Crystal	Space group	Case	Method	Result
Al4PAs3	P-4m2	-	r2SCAN-L	volume 22 Å³/atom
B2NP	P-4m2	+3% biaxial strain in the (110) plane	r2SCAN meta-GGA	lowest optical phonon at the zone centre (negative if imaginary) 253.5 cm⁻¹
tetragonal Pt2Cu5Ni	I4/mmm, #139	-1% equibiaxial strain in (100)	GGA-PBEsol	calculated band gap 0.0 eV
AlSc3Ru2	P4/mmm	on the lattice of MgSc3Ru2	r2SCAN meta-GGA	calculated band gap 0.0 eV
rhombohedral Hg4ZnS2Te3	R3m, #160	-	HSE06 hybrid DFT	energy of formation -0.3 eV/atom
cubic Ba2ScAuO6	Fm-3m, #225	-	HSE06 hybrid DFT	volume 14 Å³/atom
tetragonal BeCu2SiS4	I-42m, #121	-	PET-OMAD-S (machine-learned potential)	volume 16 Å³/atom
tetragonal KAuC2	P4_2/mmc, #131	-1.2% equibiaxial strain in (001)	r2SCAN meta-GGA	energy relative to the unstrained cell 5.301 meV/atom; mean in-plane stress, positive in tension -2.941 GPa